DD-r2SCANH with spin-orbit coupling run on ScNb3O9 (space group P21/m) finished: smallest vertical gap relative to the band gap Eg, both from DD-r2SCANH = 0.10 eV